{"formula": "periclase (MgO)", "case": "magnesium-site vacancy (V_Mg), charge 0, spin 1, about D4h symmetry, nucleus: O with 6 Mg at 2.08 to 2.15 Å, 2.94 Å from the atom with the most spin, mean of 8 alike", "xc": "DD-PBE0 on HSE06 geometries", "remark": "HSE06, which gave the structure, may spread the hole too far", "isotropic hyperfine interaction with the oxygen-17 nucleus [MHz]": -1.28, "¹⁷O dipolar hyperfine coupling T (A∥ = a_iso + 2T) [MHz]": -2.09, "CQ(¹⁷O) [MHz]": -0.63, "Voronoi spin population of the atom [electrons]": 0.022}
{"formula": "Cl_O in amorphous Ga-Zn oxide (Ga:Zn = 1:2)", "case": "at an O site originally bonded to Ga at 1.85 Å, Zn at 1.97 Å, Zn at 2.02 Å, Zn at 2.12 Å", "xc": "HSE06 (relaxed in HSE06)", "remark": "a learned potential made the glass; not checked against measurements; one site in one model; the ion has left its site, so it's more like an interstitial near a neutral vacancy", "(+/−) level's depth below the conduction band minimum [eV]": 0.00}